| formula | symmetry | functional | enthalpy of formation [eV atom⁻¹] |
|---|---|---|---|
| CdIn3Ga8 | P-4m2 | DFT-r2SCAN | 0.14 |